Calculated properties

[r²SCAN+rVV10] bare monoclinic-phase HfO2 (-111) substrate, surface O atom (bonded to 3 Hf, and to S of the adsorbate; 0.2 Å below the adsorbate-free surface's top heavy atom) beside reacted SF4 (split into F3S (on Hf and O) and F (on Hf)), adsorbed at a surface density of 0.76 × 10¹⁴ per cm² (remark: other products may be lower): shortest O–Hf bond length = 2.28 angstrom, d_max(O–Hf) = 2.71 angstrom, distance from surface O to the bonded S atom of the adsorbate = 1.53 angstrom